Calculated properties

PBEsol on rescaled r2SCAN geometries predicts that O trapped at a vacancy of C in NbC (space group Fm-3m) (remark: not checked against measurements) has a log10 of the vacancy-to-host-atom ratio at which half of the oxygen is trapped at 100 °C of -57.7, a log10 of the vacancy-to-host-atom ratio at which half of the oxygen is trapped at 400 °C of -31.5 and a log10 of the vacancy-to-host-atom ratio at which half of the oxygen is trapped at 800 °C of -19.4.